DFT results

- BeZn3O4 (I-42m), at 2.5 GPa: DFT-r2SCAN lowest zone-center optical phonon frequency (negative if imaginary) 143.4 cm-1
- Sr₆ZrO₈ (Fm3̄m, No. 225), +1.5% uniaxial strain along [111]: DFT-PBEsol cell volume per atom 17.2 Å³/atom
- AuCu2VSe4 (P-42m): PET-OMAD-S (machine-learned potential) (remark: without LO-TO splitting) highest optical phonon frequency at Γ 324 cm-1
- SrMgBiH (P4/nmm, No. 129): DFT-r2SCAN ΔEf -0.73 eV atom⁻¹
- Mo₂Ru (P4/mmm, No. 123): r2SCAN+SOC electronic DOS in a window of about ±0.2 eV centered on the Fermi energy 1.260 states/eV per atom
- AgCu2Sn2 (P-6m2): AM05 cell volume per atom 18.9 Å³/atom
- NiWP₂ (P6₃/mmc, No. 194): DFT-r2SCAN cell length a 3.334 Å, unit cell dimension c 11.16 Å, calculated density 9.414 g/cm^3, nearest-neighbor distance averaged over all atoms 2.340 Å
- Sr₂TeI₂ (P3̄m1, No. 164): rVV10 ΔEf -1.94 eV atom⁻¹
- AgHg₂GaSe₂S₂ (Cm, No. 8), on the lattice of AgHg2InSe2S2: DFT-r2SCAN lowest zone-center optical phonon frequency (negative if imaginary) 23.66 cm-1
- CaMg₂Cd₃ (P4/mmm, No. 123): MACE-MPA-0 (machine-learned potential) cell volume per atom 23.8 Å³/atom
- hafnium diantimonide (P4/nmm, No. 129), +4.5% shear strain between [110] and [001]: HISS+SOC calculated energy gap 0.00 eV
- ScInS₂ (R3m, No. 160): MACE-MPA-0 (machine-learned potential) ΔEf -1.30 eV atom⁻¹